Computed values

Calculations on a C atom (in C8H24N4Ta; bonded to 3 H and N; one of 8 alike) of the adsorbed product of the step Ta(NMe2)5 → Ta(NMe2)4* + NMe2* on clean amorphous InGaZnO4 surface (coverage 0.86 per nm²) with HSE06 ΔSCF on r2SCAN+rVV10 geometries (remark: not checked against measurements; one small patch, and a learned potential made the glass; the product may have lower forms) yield a core-level C 1s binding-energy shift (relative to C bonded to 3 H and N in gaseous Ta(NMe2)5) of 0.55 eV.
Calculations on ZnMe2 adsorbed on Si(100)-(2×1), with one Cl on each dimer atom (coverage 0.85 per nm², intact) with rev-vdW-DF2//r2SCAN+rVV10 (remark: not checked against measurements; at best metastable, as a reacted form is lower in r2SCAN+rVV10) yield an adsorption energy (negative if bound) of -0.23 eV.
Calculations on splitting of CHCHCC* into C2H2* + C2* on the mixed aluminum/rhodium-terminated RhAl(110) surface with harmonic transition-state theory on rev-vdW-DF2 (remark: this method missed its lab check on barriers) yield a log₁₀ of the forward rate constant kf (s⁻¹) at 200 °C of -2.5, a log₁₀ of the forward rate constant kf (s⁻¹) at 300 °C of 0.2, a log₁₀ of the forward rate constant kf (s⁻¹) at 400 °C of 2.0 and a log10 kb (s⁻¹ per site, unit coverages) at 300 °C of 0.0.
With RPBE//r2SCAN+rVV10, we obtain for the reaction Hf* + SiBr4(g) → [1 Si in Hf's place]* + HfBr4(g) at a top Hf atom (originally bonded to 6 O) on bare monoclinic HfO2(-111) (1.31 nm² cell) (remark: not checked against measurements) a reaction energy ΔE of the surface conversion of 0.45 eV.
Calculations on the CH3NCH2 adsorbate on Ir(111) with detailed balance with unit sticking on r2SCAN+rVV10//rev-vdW-DF2 (remark: the same calculation in rev-vdW-DF2 missed its lab check on binding energies) yield a common logarithm of the desorption rate coefficient k_des in s⁻¹ at 200 °C of -5.0, a common logarithm of the desorption rate coefficient k_des in s⁻¹ at 300 °C of -0.9 and a common logarithm of the desorption rate coefficient k_des in s⁻¹ at 400 °C of 1.9.
Calculations on bis(cyclopentadienyl)dihydridomolybdenum adsorbed on a full inhibitor layer of acetylacetone (enol) (bound by Hacac + OH* → C5H7O2* + H2O; 3.6 per nm²) on amorphous Al2O3 surface with an OH density of 7.2 nm⁻² (1.11 nm² cell) with r2SCAN+rVV10 (remark: not checked against measurements; one patch of a glass that a learned potential made; the slab has a lower form) yield a molecular adsorption energy (negative if bound) of -0.64 eV.
With r2SCAN on r2SCAN+rVV10 geometries, we obtain for a C atom (in C5HF6O2; bonded to 3 F and C; C-F 1.33 to 1.35 Å, C-C 1.52 Å) of reacted hexafluoroacetylacetone (enol) (split into C5HF6O2 (on Si) and H (on O)) on dried a-SiO2 with strained, exposed Si atoms and 1.4 free OH groups per nm² (coverage 0.69 per nm²) (remark: one small patch, and a learned potential made the glass; the surface is metastable, as it has a lower form; other products may be lower) a Bader charge on C in the ground state of 1.86 e, a final-state partial charge on C from Bader analysis, including the charge of the core hole of 0.87 e and a number of electrons gained by the adsorbate on core-hole formation from Bader analysis, which overestimates the charge transfer of 0.07.
Calculations on w-Al0.75Sc0.25N:(Be,O) with Be substituting 2.08% of cations and O substituting 2.08% of anions (stress-free, one quasi-random Al35Sc12BeN47O cell) with r2SCAN+rVV10 yield an effective CN of N of 3.8, an average bond length lav of N of 1.923 Å, an effective CN of O of 2.7 and an average bond length lav of O of 1.853 Å.
Calculations on the reaction C2* → 2 C* on Pt(111) with RPBE//rev-vdW-DF2 (remark: no saddle, as the path falls straight to the products) yield a barrier along the proposed path, relative to the adsorbed reactant of 0.23 eV.
With r2SCAN+rVV10, we obtain for a full inhibitor layer of chlorotrimethylsilane (bound by SiMe3Cl → SiC3H8Cl* + ½ H2) on Ru (0001), bare (1.57 nm² cell, 1.9 molecules per nm²) (remark: a denser layer of further products may form; a molecule has in effect broken; another form might fill its gaps) an electron work function of 3.84 eV.
With ωB97M-V//ωB97X-D3(BJ), we obtain for dissociative ionization of gaseous Co(CO)2(NO)(OH2) to Co(CO)(NO)(OH2)⁺ + CO + 2e⁻ by electron impact (remark: not checked against measurements; far from the other functionals; spin-contaminated) a thermochemical threshold at 0 K of 7.58 eV.
With PW6B95-D3(BJ)//ωB97X-D3(BJ), we obtain for the encounter complex for gas-phase conversion of SiBr4 and AlCl3 into SiBr3Cl and AlBrCl2 by ligand exchange (singlet) (remark: not checked against measurements) a H_rel (298 K, separated reactants as zero) of -38.5 kJ mol⁻¹.
With r2SCAN+rVV10//rev-vdW-DF2, we obtain for PF3* on N-precovered Mo(110), 4.6 N nm⁻² (1.75 nm² cell) (remark: the same calculation in rev-vdW-DF2 missed its lab check on clean surfaces; the search may have missed a lower arrangement of the layer) an adsorption energy E_ads (negative = bound) of -1.93 eV.
With r2SCAN+rVV10, we obtain for a parallel bilayer of HfS2 sliding from AbC AbC to AbC BcA stacking (sites lettered from the bottom, anions in capitals) (remark: not checked against measurements) an interlayer binding energy (in AbC AbC stacking) of 17.23 meV/Å², a sliding barrier (out of AbC AbC stacking) of 24.23 meV per unit cell, a sliding barrier per area (out of AbC AbC stacking) of 2.126 meV/Å², a sliding barrier (out of AbC BcA stacking) of 4.39 meV per unit cell and a peak interlayer shear stress (out of AbC AbC stacking) of 425 MPa.
With r2SCAN on r2SCAN+rVV10 geometries, we obtain for a surface Mg atom (bonded to 4 O, and to 2 F of the adsorbate; 0.2 Å above the adsorbate-free surface's top heavy atom) beside reacted F2 (split into 2 × F (on Mg)) on bare MgO(100) (coverage 0.71 per nm²) (remark: other products may be lower) a Bader charge on Mg in the ground state of 1.70 e and a final-state partial charge on Mg from Bader analysis, including the charge of the core hole of 2.30 e.
With ωB97X-D3(BJ), we obtain for gaseous CF2BrI⁻ (doublet, anion of: bromodifluoroiodomethane) a zero-point energy EZP of 0.255 eV, a lowest normal-mode frequency (harmonic) of 52 cm^-1 and a largest harmonic wavenumber of 1083 cm^-1.
Calculations on the reaction O-H* + HfCl4 → O-HfCl3* + HCl at a full inhibitor layer of butylphosphonic acid (bound by BuPO3H2 + OH* → PC4H10O3* + H2O; 4.7 per nm²), less one molecule per cell, on amorphous Ta2O5 surface with an OH density of 4.7 nm⁻² (1.27 nm² cell, gas at 10 Pa) with transition-state theory on rev-vdW-DF2//r2SCAN+rVV10 (remark: not checked against measurements; an unconfirmed saddle; one patch of a glass that a learned potential made; the reference layer relaxed to a lower form; the slab has a lower form; with estimated vibrations) yield a log10[k(250 °C)/s⁻¹] for the adsorbed precursor state reacting of -6.9.
Calculations on the reaction AlMe3 → AlMe2* + Me* (dissociative adsorption) on bare Cu(111) facet (0.88 nm² cell) with rev-vdW-DF2//r2SCAN+rVV10 (remark: r2SCAN+rVV10 missed its lab check on barriers) yield an activation energy with respect to the adsorbed reactant of 0.17 eV, a saddle-point energy relative to the separated reactants of -0.57 eV, a ΔE‡_rev of 0.14 eV and an overall energy barrier (largest rise from any state to a later one) of 0.17 eV.
Calculations on the reaction H2* → 2 H* on Si-terminated MnP-type RhSi(011) (axes b < a < c) with r2SCAN+rVV10//rev-vdW-DF2 (remark: not checked against measurements) yield a reaction energy with each species adsorbed separately of -0.69 eV.
With PBE0-D3(BJ)//ωB97X-D3(BJ), we obtain for gaseous Sn(acac) (name: (acetylacetonato)tin) (remark: not checked against measurements) a vertical ionization energy of 5.79 eV, an adiabatic ionisation energy of 5.62 eV and an EA (vertical) of 0.16 eV.
With PBEsol ΔSCF on r2SCAN+rVV10 geometries, we obtain for a surface Co atom (bonded to H and 7 Si; 0.6 Å below the adsorbate-free surface's top heavy atom) beside reacted H2Se (split into HSe (on Co and Si) and H (on Co)) on clean CoSi2(111) surface with Si–Co–Si trilayer termination (coverage 0.91 per nm²) (remark: its lab check passed, but had no case like this; its calibration, in a metal, may not carry over; other products may be lower) a Co 2p3/2 BE (vs. EF, one-point calibration to experiment) of 778.60 eV.
Calculations on Sn on Ga's site with added H near the interface of amorphous Al2O3 on amorphous InGaZnO4 (6.9 Å into the amorphous InGaZnO4 from interface 1) with r²SCAN (remark: one site in one model; includes a wider rearrangement of the stack; not checked against measurements) yield a binding energy of H relative to a free H atom (positive if bound), Fermi level at the VBM of amorphous InGaZnO4 of 5.04 eV, an energy gain on capture of a free H atom (positive if bound), Fermi level at the centre of the a-InGaZnO4 gap of 4.28 eV and an E_bind of H (isolated-atom reference, positive = stable against loss of the atom), EF at the amorphous InGaZnO4 CBM of 3.53 eV.
Calculations on the gas-phase dissociative electron attachment e⁻ + ZrCpMe → ZrCp + CH3⁻ with PBE0-D3(BJ)//ωB97X-D3(BJ) (remark: not checked against measurements; a ground state's spin is unsure) yield a thermochemical threshold at 0 K of 2.99 eV.
Calculations on LiPtGa2 (Fm-3m) (r2SCAN structure) with LAK + Boltzmann transport with a constant relaxation time (remark: the same calculation in r2SCAN missed its lab check on Hall coefficients for a constant mean free path) yield a normal Hall coefficient at 295 K (low field, negative for n-type conduction) of 1.57 ×10⁻¹⁰ m³/C.
Calculations on interstitial F in zinc-blende SiGe (F-43m) (an ordered alloy, charge -1, atom: Si with 4 Ge at 2.39 to 2.42 Å and 1 F at 2.52 Å, 2.5 Å from the defect) with PBEsol ΔSCF on r2SCAN geometries (remark: such values missed their lab check; one k-point can split like atoms by about 0.3 eV; the frozen core may make Si's shifts 10 to 20% too large) yield a Si 2p core-level binding energy shift from the defect-free crystal of -0.29 eV.
Calculations on the reaction MoCl5 → MoCl3* + Cl* + Cl* (in which further bonds part too) on bare C54-TiSi2(001) (1.57 nm² cell) with r2SCAN+rVV10 (remark: not checked against measurements; other bonds change too; the slab has a lower form) yield a ΔE_rxn (separated reactants → adsorbed products) of -7.87 eV.
With B2GP-PLYP-D3(BJ)//ωB97X-D3(BJ), we obtain for the dissociative ionization channel e⁻ + [NbF5]2(g) → NbF5⁺(g) + NbF5(g) + 2 e⁻ (remark: not checked against measurements) a thermochemical threshold at 0 K of 14.32 eV.
Calculations on the NO adsorption complex on clean W(110) (coverage 0.88 per nm², intact) with rev-vdW-DF2 (remark: at best metastable, as a reacted form is lower in r2SCAN+rVV10) yield a shortest O-W bond length between adsorbate and surface of 1.97 Å.
Calculations on cleavage of Al(CH3)3I* into Al(CH3)2I* and CH3* on γ-TiAl(110) terminated by Al with r2SCAN+rVV10//rev-vdW-DF2 (remark: the same calculation in rev-vdW-DF2 missed its lab check; only an estimate, as no saddle converged; the slab's lower magnetic state isn't used; a reactant or product has no intact minimum; further bonds break past the saddle) yield an Ea from the adsorbed reactant of 0.50 eV.
Calculations on the solid phase of PbBr2 (chain structure, space group Pnma, 4 formula units per primitive cell) with r2SCAN-D4//rev-vdW-DF2 (remark: the same calculation in rev-vdW-DF2 missed its lab check on differences between like compounds; melting and decomposition are ignored; the crystal's vibrations may need more k-points) yield a log10 VP (Pa, 25 °C) of -15.3, a log10 VP (Pa, 425 °C) of 1.5, a log10 VP (Pa, 475 °C) of 2.4, a log10 VP (Pa, 525 °C) of 3.1 and a subl. temp. (VP = 1 mmHg) of 733 K.
Calculations on gaseous AlMeF2 (name: difluoro(methyl)aluminium) with ωB97X-D3(BJ) yield an Al–C interatomic distance of 1.928 Å, a center-to-ligand Al-F separation of 1.650 Å, a C–Al–F interatomic angle of 122 ° and a ∠F–Al–F of 116 °.
Calculations on a surface N atom (bonded to 2 H and Si, and to Al of the adsorbate; donating an H bond to N; level with the adsorbate-free surface's top heavy atom) beside intact adsorbed AlMe2(OiPr) on β-Si3N4(0001) slab terminated by 6.0 NH2 and 6.0 NH per square nanometer of surface (coverage 0.67 per nm²) with r2SCAN ΔSCF on r2SCAN+rVV10 geometries (remark: its lab check passed, but had no case like this) yield a binding energy Eb of the nitrogen 1s level with respect to the vacuum level of the surface without adsorbates (calibrated to one measured line) of 402.88 eV, an EB(N 1s) − EB(substrate N 1s) of 2.46 eV, a N 1s XPS shift due to initial-state effects, measured from the substrate's own peak of 1.68 eV and a N 1s XPS shift due to final-state effects, measured from the substrate's own peak of 0.78 eV.